Q: What does DFT (r2SCAN) give for a neutral Sn vacancy in SnGe2STe2 in P3m1 (24-atom cell, from the pure elements)?
A: The defect formation energy is 0.7 eV.

Q: What does DFT-PBEsol give for a neutral silver vacancy (V_Ag) (site 2 of 3) in CsAg₃F₆ in No. 1 (30-site supercell, all Δμ = 0 relative to the elemental phases)?
A: The defect formation energy is 0.2 eV.

Task: estimate the AM05 result for neutral antisite mercury on the tellurium sublattice (Hg_Te) (site 5 of 6) in Mg₃Cd₂HgTe₆ in No. 8 (36-site supercell, all Δμ = 0 relative to the elemental phases) (remark: doubtful: it includes the strain energy of another functional's geometry).
Answer: defect formation energy 2.1 eV

Q: What does r²SCAN+D3(BJ)-ATM give for a neutral scandium vacancy (V_Sc) in MgSc₂Al₉ in No. 123 (48-site supercell, all Δμ = 0 relative to the elemental phases)?
A: The defect formation energy is 2.5 eV.

Task: estimate the hybrid DFT (HSE06) result for a neutral Zn vacancy (8-fold site) in Sr2Zn6Sn3 in P31m (33-atom cell, from the pure elements) (remark: doubtful: it includes the strain energy of another functional's geometry).
Answer: defect formation energy 1.1 eV

Q: What does DFT-PBEsol give for neutral antisite magnesium on the copper sublattice (Mg_Cu) (site 3 of 3) in Mg₄RhCu₃ in No. 123 (32-site supercell, all Δμ = 0 relative to the elemental phases)?
A: The defect formation energy is 0.6 eV.

Q: What does hybrid DFT (HSE06) give for a neutral S-on-Mo antisite (site 1 of 2) in Ta2Mo2S3Se5 in P3m1 (36-atom cell, from the pure elements) (remark: doubtful: it includes the strain energy of another functional's geometry)?
A: The defect formation energy is 6.2 eV.

Q: What does DFT (LDA) give for neutral antisite zinc on the gallium sublattice (Zn_Ga) in YZnGa₂ in No. 123 (32-site supercell, all Δμ = 0 relative to the elemental phases) (remark: doubtful: it includes the strain energy of another functional's geometry)?
A: The defect formation energy is 0.5 eV.